Simulation summary

According to RPBE, Pb at the coincidence boundary between Mo (001) and TiN (001) (A = 0.79 nm² per solute, coincidence lattice of 8:9 surface meshes, azimuthal rotation 45°, TiN strained by -0.7% and -0.7%) (remark: the same calculation in r2SCAN missed its lab check; an idealized interface, with no sites tried inside the TiN) has a Rice-Wang change in work of separation per solute atom, solute on the Mo fracture surface (negative if embrittling) of -2.39 eV.

According to RPBE+D4, Cl at the coincidence interface of Cu(111) with two sheets of 2H-MoS2 (A = 1.04 nm² per solute, coincidence lattice of 19:12 surface meshes, azimuthal rotation 6.6°, MoS<sub>2</sub> strained by -0.2% and -0.2%) (remark: the same calculation in r2SCAN missed its lab check; an idealized interface, with no sites tried inside the MoS2) has a Rice-Wang change in work of separation per solute atom, solute on the Cu fracture surface (negative if embrittling) of -2.52 eV.

At the RPBE level, interstitial B at the coincidence interface of Si-terminated CoSi2(111) with bcc Ta(110) (one solute atom per 1.22 nm², matched at 5:8 surface cells, rotated by 24.7°, Ta strained by 0.5% and -1.5%) (remark: the same calculation in r2SCAN missed its lab check; an idealized interface, with no sites tried inside the Ta; it's nearly two separate defects in one place; on the faces it's nearly two separate defects; the conductor would break within itself first) shows a Rice-Wang change in work of separation per solute atom, solute on the Ta fracture surface (negative if embrittling) of -0.21 eV.

At the r2SCAN level, F at the Σ11 (332)[1-10] symmetric tilt grain boundary in fcc Cu (one solute atom per 1.20 nm²) (remark: only its sign was checked against measurements) shows a Rice-Wang change in work of separation per solute atom, solute at its most stable site on either fracture surface (negative if embrittling) of -1.92 eV and a W<sub>sep</sub>(segregated) − W<sub>sep</sub>(clean), solute at the lowest-energy site on either fracture surface of -0.26 J/m2.